Simulation summary

MgAu8Ga2 (#2) by DFT (r2SCAN) → G 24.8 GPa, Young's modulus 69.7 GPa, Poisson's ratio σ 0.40, D_calc 14.9 g/cm^3, incompressibility K 117 GPa, universal anisotropy index A^U 1.4